Calculated properties

1. tetragonal SrTiO3 in I4/mcm, Os on Ti's site, charge +2, spin 1, about C1 symmetry, nucleus: Os with 6 O at 1.87 to 1.96 Å, part of the defect and with the most spin: DD-PBE0 on HSE06 geometries (remark: transition-metal guests' couplings missed their lab check; some of the distortion may be the host's own; the orbital term is left out, and may be large; the isotropic part lacks core polarization) Os-189 anisotropic HFCC b (A∥ = a + 2b) 37.3 MHz